Computed values

Ir2SiZn (P4/mmm) was studied in r²SCAN, where its zz component of the Si electric-field-gradient tensor in its principal axis system equals -1.34 ×10²¹ V/m².
Within r2SCAN with HSE06 band edges, V on Bi's site in BiVO4 (Pbcn) (remark: further charges may be stable) is found to have a zero-phonon line energy E_ZPL for capture of an electron by the defect with charge +2 of 2.05 eV, a reorganization energy for electron capture by the q = +2 defect of 1.01 eV, an average phonon energy for electron capture in charge state +2 of 72 meV, a configuration-coordinate crossing-point barrier for electron capture by the +2 charge state of 0.27 eV, a photoluminescence peak energy for radiative recombination of a conduction-band electron with the defect in charge state +2 of 1.04 eV and a spectral width of the emission at T = 300 K (e⁻ capture, initial q = +2) of 0.68 eV.
Within r²SCAN, AuCa12Zn6 (Im-3) is found to have a degree of transport spin polarisation of -24 %.
Within HSE, a vacancy on the indium sublattice in BaIn2O4 (P2_1/m) (on the 2e position, fractional coordinates 0.84, 0.25, 0.89) is found to have an ε(2+/1+) − Ev of 0.53 eV, an Ec − ε(2+/1+) of 3.17 eV, an ε(1+/0) − Ev of 0.84 eV and an Ec − ε(1+/0) of 2.86 eV.
Within r2SCAN with HSE06 band edges, an oxygen interstitial in CaO4Zn3 (Cm) (remark: further charges may be stable) is found to have a configuration-coordinate crossing-point barrier for electron capture by the +1 charge state of 0.24 eV.
Within r2SCAN+SOC, Cr3Mn3Se8 (R-3m) is found to have a magnetocrystalline anisotropy constant of 0.50 MJ/m³, an E_MCA of 0.16 meV per magnetic atom, a μ₀H_K of 1.4 T, a magnetic hardness parameter of 0.91 and a theoretical (BH)_max of 153 kJ/m³.
The 197Au Mössbauer spectrum of AuRuY2 (P4/mmm) was studied in r²SCAN, where its Au quadrupole splitting equals 0.69 mm/s, its zz component of the Au electric-field-gradient tensor in its principal axis system equals 6.46 ×10²¹ V/m² and its quadrupole asymmetry parameter for gold equals 0.00.
Within r2SCAN+rVV10, BaCe2CuSe5 (I4/mcm) is found to have an average Bader charge of Ba of 1.48 e, an average Bader charge of Ce of 1.78 e, an average Bader charge of Cu of 0.43 e and an average Bader charge of Se of -1.10 e.
Within r²SCAN, Cu3IrLa4 (Pmm2) is found to have a zz component of the Ir electric-field-gradient tensor in its principal axis system of -21.7 ×10²¹ V/m², a quadrupole asymmetry parameter for iridium of 0.08, an absolute value of eQV_zz/h at the iridium nucleus of 427 MHz and a highest nuclear quadrupole resonance frequency of iridium of 214 MHz.
the niobium diarsenide (20-1) [C2/m]/bismuth indate (100) [Pna2_1] contact was studied in r2SCAN+rVV10 with HSE06 band edges (remark: this method failed a lab check: a barrier's change between two metals on one substrate), where its n-type SBH equals 1.53 eV.
Within r²SCAN, Al2Ge2Y3 (Immm) is found to have a shortest Al–Al distance of 2.49 angstrom, an Al–Ge nearest-neighbor distance of 2.52 angstrom, an Y–Ge nearest-neighbor distance of 3.00 angstrom and an Y–Al nearest-neighbor distance of 3.07 angstrom.
CoRh6Ga (C2/m) was studied in r2SCAN+SOC, where its magnetocrystalline anisotropy constant equals 0.91 MJ/m³ and its E_MCA equals 0.62 meV per magnetic atom.